First-principles data

According to r2SCAN+rVV10, Sb_3 cluster on TiN(111) with F at 100% of the next-layer N sites (most stable structure located, not reacted with the substrate) (remark: this method missed its lab check; an idealized termination) has a cohesive energy per atom of the adsorbed cluster, including its bonding to the surface, vs. free atoms (positive = bound) of 1.87 eV.
According to HSE06+D3(BJ)//r2SCAN+rVV10, 4-atom Fe cluster on a free-standing MoS2 monolayer with 1/16 of the top-layer S atoms removed (most stable structure located, not reacted with the substrate) (remark: the same calculation in r2SCAN+rVV10 missed its lab check; rests on an intact structure that is metastable against reacting with the surface) has a cohesive energy per atom of the adsorbed cluster, including its bonding to the surface, vs. free atoms (positive = bound) of 2.65 eV.
At the HSE06+D3(BJ)//r2SCAN+rVV10 level, a 4-atom Al nanocluster on the (101) face of α-cristobalite SiO2 carrying 2.4 Me3SiO groups/nm² and 2.4 OH groups/nm² (most stable structure located, not reacted with the substrate) (remark: the same calculation in r2SCAN+rVV10 missed its lab check; may include a change of the surface itself; an atom lies within the surface; rests on an intact structure that is metastable against reacting with the surface) shows a cohesive energy per atom of the adsorbed cluster, including its bonding to the surface, vs. free atoms (positive = bound) of 1.85 eV and a fragmentation energy into adsorbed clusters of 2 and 2 atoms of 2.45 eV.
At the GGA-PBEsol level, a 5-atom Sn cluster on Mo(110), with half a layer of O in threefold hollows (2×1) (lowest form found, unreacted with the surface) (remark: the same calculation in r2SCAN+rVV10 missed its lab check; a larger cell may hold a lower, longer shape; the program warned about an electronic state; a cluster changed between flat and heaped in this method) shows a cohesive energy per atom of the adsorbed cluster, including its bonding to the surface, vs. free atoms (positive = bound) of 3.68 eV.